Simulation summary

Task: estimate the HISS result for the (11-20) surface of Sr2AuN [R-3m] (5.7 Å film).
Answer: conduction band minimum below the vacuum level 2.56 eV

Task: estimate the WC result for W substituting for Au in beta-Ti3Au [Pm-3n] (25% W).
Answer: electronic density of states near the Fermi level (within about 0.4 eV) 1.276 states/eV per atom